Calculated properties

2H-WSe2 (P63/mmc) with Os on 4.17% of the W sites (6.7×10²⁰ cm⁻³), bulk layered crystal, periodic array of neutral dopants, at the undoped r2SCAN+rVV10 lattice, site symmetry mm2, no spin-orbit coupling by r2SCAN on r2SCAN+rVV10 geometries (remark: not checked against measurements) -> mean energy of the Os d level in the conduction band relative to the VBM 1.58 eV, lower edge of the resonant Os d level in the CB with respect to the VBM 1.25 eV, upper limit of the conduction-band Os d level above the valence band maximum (VBM) 2.21 eV, filling fraction of the Os d band within the conduction band 0.0 %, Os character of the Os d level in the conduction band 31 %